First-principles data

Formula	Symmetry	System	Functional	Result
RuCuTi2	P4/mmm	on the lattice of RuCuAl2	DFT (PBE)	density of states within about 0.2 eV of the Fermi level 0.863 states/eV per atom; mean Fermi velocity 2.850 10⁵ m/s
VTaSi2	P-6m2, hexagonal	-	DFT (r2SCAN)	resistivity times mean free path, ρλ (along c) 11.31 10⁻¹⁶ Ω m²